Computed values

Hf2CoPdCu2Al2 [P-4m2, No. 115]
functional: r²SCAN
number of 3d electrons per copper atom in filled states: 9.7
E_F-referenced center of mass of the occupied Cu 3d partial DOS: -3.65 eV
number of 3p electrons per aluminum atom in filled states: 2.6
E_F-referenced center of mass of the occupied Al 3p partial DOS: -3.28 eV

Cs3Ag2F9 [P-3m1, No. 164]
functional: r²SCAN
number of 5p electrons per cesium atom in filled states: 6.0
occupied Cs 5p band centre relative to the VBM: -4.81 eV
number of 4d electrons per silver atom in filled states: 9.0
occupied Ag 4d band centre relative to the VBM: -3.33 eV
number of 2p electrons per fluorine atom in filled states: 5.6
occupied F 2p band centre relative to the VBM: -2.01 eV

CoPdGa2 [P4/mmm, No. 123]
functional: r²SCAN
number of 3d electrons per cobalt atom in filled states: 8.0
E_F-referenced center of mass of the occupied Co 3d partial DOS: -2.03 eV
number of 4d electrons per palladium atom in filled states: 9.3
E_F-referenced center of mass of the occupied Pd 4d partial DOS: -3.85 eV
number of 4s electrons per gallium atom in filled states: 1.0
E_F-referenced center of mass of the occupied Ga 4s partial DOS: -7.90 eV

La3RhIr2Sn3 [P-62m, No. 189]
functional: r²SCAN
number of 5d electrons per lanthanum atom in filled states: 2.2
E_F-referenced center of mass of the occupied La 5d partial DOS: -2.54 eV
number of 4f electrons per lanthanum atom in filled states: 0.2
E_F-referenced center of mass of the occupied La 4f partial DOS: -1.70 eV
number of 4d electrons per rhodium atom in filled states: 8.4
E_F-referenced center of mass of the occupied Rh 4d partial DOS: -2.34 eV

V2O3F3 [P1]
functional: r²SCAN+U
number of 3d electrons per vanadium atom in filled states: 2.8
occupied V 3d band centre relative to the VBM: -4.06 eV
number of 2p electrons per oxygen atom in filled states: 4.6
occupied O 2p band centre relative to the VBM: -3.44 eV
number of 2p electrons per fluorine atom in filled states: 5.6
occupied F 2p band centre relative to the VBM: -4.58 eV

C4H12F2Ga2N2O8P2 [P-1, No. 2]
functional: r²SCAN+rVV10
number of 2p electrons per nitrogen atom in filled states: 3.6
occupied N 2p band centre relative to the VBM: -6.87 eV
number of 1s electrons per hydrogen atom in filled states: 0.6
occupied H 1s band centre relative to the VBM: -5.37 eV
number of 4s electrons per gallium atom in filled states: 0.5
occupied Ga 4s band centre relative to the VBM: -6.85 eV

Li3Ni4Ge4 [I-43m, No. 217]
functional: r²SCAN
number of 3d electrons per nickel atom in filled states: 8.9
E_F-referenced center of mass of the occupied Ni 3d partial DOS: -2.48 eV
number of 4s electrons per germanium atom in filled states: 1.6
E_F-referenced center of mass of the occupied Ge 4s partial DOS: -8.99 eV
number of 4p electrons per germanium atom in filled states: 3.1
E_F-referenced center of mass of the occupied Ge 4p partial DOS: -3.27 eV

YAgMgF6 [P42nm, No. 102]
functional: r²SCAN
number of 4d electrons per silver atom in filled states: 9.9
occupied Ag 4d band centre relative to the VBM: -0.79 eV
number of 4d electrons per yttrium atom in filled states: 1.0
occupied Y 4d band centre relative to the VBM: -4.64 eV
number of 2p electrons per fluorine atom in filled states: 5.7
occupied F 2p band centre relative to the VBM: -4.04 eV

Y12Pd5In [Immm, No. 71]
functional: r²SCAN
number of 4d electrons per yttrium atom in filled states: 2.0
E_F-referenced center of mass of the occupied Y 4d partial DOS: -1.55 eV
number of 4d electrons per palladium atom in filled states: 9.2
E_F-referenced center of mass of the occupied Pd 4d partial DOS: -3.67 eV
number of 5s electrons per indium atom in filled states: 1.2
E_F-referenced center of mass of the occupied In 5s partial DOS: -5.67 eV

SrLaMg2 [P4/mmm, No. 123]
functional: r²SCAN
number of 5d electrons per lanthanum atom in filled states: 2.9
E_F-referenced center of mass of the occupied La 5d partial DOS: -1.13 eV
number of 4f electrons per lanthanum atom in filled states: 0.1
E_F-referenced center of mass of the occupied La 4f partial DOS: -0.54 eV

CaIrZn11 [C2/m, No. 12]
functional: r²SCAN
number of 5d electrons per iridium atom in filled states: 8.6
E_F-referenced center of mass of the occupied Ir 5d partial DOS: -2.85 eV
number of 3d electrons per zinc atom in filled states: 10
E_F-referenced center of mass of the occupied Zn 3d partial DOS: -7.71 eV

CaAgIn2Br5 [Cmc21, No. 36]
functional: r²SCAN+rVV10
number of 4d electrons per silver atom in filled states: 9.9
occupied Ag 4d band centre relative to the VBM: -2.93 eV
number of 5s electrons per indium atom in filled states: 1.9
occupied In 5s band centre relative to the VBM: -2.74 eV
number of 5p electrons per indium atom in filled states: 0.9
number of 4p electrons per bromine atom in filled states: 5.5

BaCaTe2 [I41/amd, No. 141]
functional: r²SCAN+rVV10
number of 5p electrons per barium atom in filled states: 6.0
occupied Ba 5p band centre relative to the VBM: -12.54 eV
number of 5s electrons per tellurium atom in filled states: 1.9
occupied Te 5s band centre relative to the VBM: -9.60 eV
number of 5p electrons per tellurium atom in filled states: 5.4
occupied Te 5p band centre relative to the VBM: -1.25 eV

AgPbZnCl5 [C2/c]
functional: r²SCAN+rVV10
number of 4d electrons per silver atom in filled states: 9.9
occupied Ag 4d band centre relative to the VBM: -1.42 eV
number of 6s electrons per lead atom in filled states: 2.0
occupied Pb 6s band centre relative to the VBM: -6.06 eV
number of 6p electrons per lead atom in filled states: 1.2
number of 3d electrons per zinc atom in filled states: 10

Fr2KZnF6 [Fm-3m, No. 225]
functional: r²SCAN
number of 3p electrons per potassium atom in filled states: 6.0
E_F-referenced center of mass of the occupied K 3p partial DOS: -10.45 eV
number of 3d electrons per zinc atom in filled states: 9.7
E_F-referenced center of mass of the occupied Zn 3d partial DOS: -4.57 eV
number of 2p electrons per fluorine atom in filled states: 5.7
E_F-referenced center of mass of the occupied F 2p partial DOS: -1.64 eV

Zr3PoCl7 [P1, No. 1]
functional: r²SCAN+rVV10
number of 4d electrons per zirconium atom in filled states: 2.7
number of 6p electrons per polonium atom in filled states: 4.2
occupied Po 6p band centre relative to the VBM: -1.77 eV
number of 3p electrons per chlorine atom in filled states: 5.4
occupied Cl 3p band centre relative to the VBM: -4.57 eV

CaAlSi [P63/mmc, No. 194]
functional: r²SCAN
number of 3p electrons per aluminum atom in filled states: 2.4
E_F-referenced center of mass of the occupied Al 3p partial DOS: -3.60 eV
number of 3p electrons per silicon atom in filled states: 3.6
E_F-referenced center of mass of the occupied Si 3p partial DOS: -3.04 eV

Ge2OF4 [Cc]
functional: r²SCAN+rVV10
number of 4s electrons per germanium atom in filled states: 1.1
occupied Ge 4s band centre relative to the VBM: -4.69 eV
number of 4p electrons per germanium atom in filled states: 0.9
occupied Ge 4p band centre relative to the VBM: -3.88 eV
number of 2p electrons per oxygen atom in filled states: 5.0
occupied O 2p band centre relative to the VBM: -2.70 eV

PuBrF2 [Cmcm, No. 63]
functional: r²SCAN+U
number of 2p electrons per fluorine atom in filled states: 5.5
occupied F 2p band centre relative to the VBM: -5.76 eV

C10H9AgF3N3O3S [P-1, No. 2]
functional: r²SCAN+rVV10
number of 2p electrons per nitrogen atom in filled states: 3.6
occupied N 2p band centre relative to the VBM: -3.94 eV
number of 1s electrons per hydrogen atom in filled states: 0.6
occupied H 1s band centre relative to the VBM: -5.48 eV
number of 3p electrons per sulfur atom in filled states: 1.4
occupied S 3p band centre relative to the VBM: -6.31 eV

C20H22N2NiO10S2 [P-1, No. 2]
functional: r²SCAN+rVV10
number of 2p electrons per carbon atom in filled states: 2.8
occupied C 2p band centre relative to the VBM: -5.14 eV
number of 2p electrons per oxygen atom in filled states: 4.9
occupied O 2p band centre relative to the VBM: -4.31 eV
number of 3p electrons per sulfur atom in filled states: 1.4
occupied S 3p band centre relative to the VBM: -7.08 eV

CaReO4 [Pbcn]
functional: r²SCAN
number of 5d electrons per rhenium atom in filled states: 4.1
occupied Re 5d band centre relative to the VBM: -6.38 eV
number of 2p electrons per oxygen atom in filled states: 4.9
occupied O 2p band centre relative to the VBM: -4.98 eV

Tl4RhSbCl12 [P4/mmm, No. 123]
functional: r²SCAN+rVV10
number of 6s electrons per thallium atom in filled states: 2.0
occupied Tl 6s band centre relative to the VBM: -3.55 eV
number of 6p electrons per thallium atom in filled states: 0.7
number of 4d electrons per rhodium atom in filled states: 7.6
occupied Rh 4d band centre relative to the VBM: -2.05 eV
number of 5s electrons per antimony atom in filled states: 0.9

MgVGe [P4/nmm]
functional: r²SCAN
number of 3d electrons per vanadium atom in filled states: 4.0
E_F-referenced center of mass of the occupied V 3d partial DOS: -1.62 eV
number of 4s electrons per germanium atom in filled states: 1.6
E_F-referenced center of mass of the occupied Ge 4s partial DOS: -8.94 eV
number of 4p electrons per germanium atom in filled states: 3.8
E_F-referenced center of mass of the occupied Ge 4p partial DOS: -2.84 eV

GdCmS3 [Pnma, No. 62]
functional: r²SCAN
number of 3p electrons per sulfur atom in filled states: 4.6
occupied S 3p band centre relative to the VBM: -2.17 eV

Ca2Pt3ZnGe4 [P-4m2, No. 115]
functional: r²SCAN
number of 5d electrons per platinum atom in filled states: 9.1
E_F-referenced center of mass of the occupied Pt 5d partial DOS: -3.93 eV
number of 3d electrons per zinc atom in filled states: 10
E_F-referenced center of mass of the occupied Zn 3d partial DOS: -7.63 eV
number of 4s electrons per germanium atom in filled states: 1.6
E_F-referenced center of mass of the occupied Ge 4s partial DOS: -9.09 eV

NiPdSi2 [P21/m]
functional: r²SCAN
number of 3d electrons per nickel atom in filled states: 8.9
E_F-referenced center of mass of the occupied Ni 3d partial DOS: -2.97 eV
number of 4d electrons per palladium atom in filled states: 9.2
E_F-referenced center of mass of the occupied Pd 4d partial DOS: -4.66 eV
number of 3p electrons per silicon atom in filled states: 2.8
E_F-referenced center of mass of the occupied Si 3p partial DOS: -4.51 eV

ScPO4·2H2O [P21/c, No. 14]
functional: r²SCAN
number of 2p electrons per oxygen atom in filled states: 5.0
occupied O 2p band centre relative to the VBM: -2.73 eV

C36H26Cd2Cl4N8 [P-1, No. 2]
functional: r²SCAN+rVV10
number of 4d electrons per cadmium atom in filled states: 10
occupied Cd 4d band centre relative to the VBM: -7.30 eV
number of 2p electrons per carbon atom in filled states: 2.7
occupied C 2p band centre relative to the VBM: -5.49 eV
number of 2p electrons per nitrogen atom in filled states: 3.4
occupied N 2p band centre relative to the VBM: -5.15 eV

C20H18N4O12S2 [P-1]
functional: r²SCAN+rVV10
number of 2p electrons per nitrogen atom in filled states: 3.5
occupied N 2p band centre relative to the VBM: -6.86 eV
number of 3p electrons per sulfur atom in filled states: 1.5
occupied S 3p band centre relative to the VBM: -6.99 eV

LaScIr [Pnma, No. 62]
functional: r²SCAN
number of 5d electrons per lanthanum atom in filled states: 2.4
E_F-referenced center of mass of the occupied La 5d partial DOS: -2.15 eV
number of 4f electrons per lanthanum atom in filled states: 0.2
E_F-referenced center of mass of the occupied La 4f partial DOS: -2.10 eV
number of 3d electrons per scandium atom in filled states: 1.7
E_F-referenced center of mass of the occupied Sc 3d partial DOS: -1.97 eV

TlZnMoF6 [Imma]
functional: r²SCAN+U
number of 4d electrons per molybdenum atom in filled states: 3.8
occupied Mo 4d band centre relative to the VBM: -2.30 eV
number of 2p electrons per fluorine atom in filled states: 5.7
occupied F 2p band centre relative to the VBM: -4.27 eV